crystal  symmetry  system  theory  remark  result
indium selenide (In₂Se₅)  Cc, #9  -1% strain applied along the [100] axis  r2SCAN+D3(BJ)  -  orientationally averaged effective hole mass (harmonic average) 1.171 m₀; strain energy Es 0.463 meV/atom; uniaxial stress (tension positive) -0.507 GPa
MnC₄N₆  P4₂/mnm, #136  -  LDA  not the ground state; doubtful  orientationally averaged effective hole mass (harmonic average) 6.380 m₀